crystal, space group, theory, remark, computed energy gap [eV]
NdTiNbO6, P212121, HSE, 4f levels left out, 4.65
BaY2Se4, Pnma, HSE, -, 2.16
K2SnF6, P-3m1, HSE, -, 7.86
ordered Ga0.5Al0.5Sb, Pmc21, HSE, -, 1.13
CsWAsO6, P3, DD-r2SCANH with spin-orbit coupling, -, 4.70
Ba2SrF6, Immm, HSE, -, 8.71
NiCr2Se2S2, C2/m, HSE, -, 1.43
SrPdP, P213, r²SCAN, -, 0.00